Formula & Symmetry & System & Theory & Result \\
\hline
SnBiSbTe$_4$ & - & 2D slab, in-plane ε$_{xx}$ = ε$_{yy}$ = +1.5% & PET-OMAD-S (machine-learned potential) & wavenumber of the lowest-lying optical phonon at the Brillouin zone centre (negative if imaginary) 28.27 cm-1 \\
Li5HfP3 & C2/c & - & HSEsol & calculated VBM–CBM gap 1.58 eV \\
CoRu$_2$ & P$\bar{3}$m1 & - & DFT-PBEsol & c-axis unscreened plasma energy 6.898 eV; ⟨ρλ⟩ (orientational average) 4.216 10⁻¹⁶ Ω m²; basal-plane resistivity scaling figure of merit (ρ$_{0λ}$) 3.892 10⁻¹⁶ Ω m²; (ρλ)_c 5.056 10⁻¹⁶ Ω m² \\
Sc2Nb2AuAg & P1 & P1 order & DFT-PBEsol & DOS within ~0.4 eV of E$_F$ 0.801 states/eV per atom \\